Simulation summary

Q: What does HSE06 hybrid DFT give for monoclinic Co₂Ni₃Al₂ [C2/m, no. 12] (remark: doubtful: it includes the strain energy of another functional's geometry)?
A: The formation energy is -0.38 eV per atom.

Q: What does r2SCAN meta-GGA give for tetragonal Nb₄ZnSi [P4/mcc, no. 124]?
A: The formation energy is -0.35 eV per atom.

Task: estimate the DFT-LDA result for monoclinic Ca₃Pd₂As₄ [C2/m, no. 12] (remark: doubtful: it includes the strain energy of another functional's geometry).
Answer: formation energy -0.93 eV per atom

Q: What does r2SCAN meta-GGA give for tetragonal Ga₅Al₂Sb₇ [I4̄m2, no. 119]?
A: The formation energy is -0.23 eV per atom.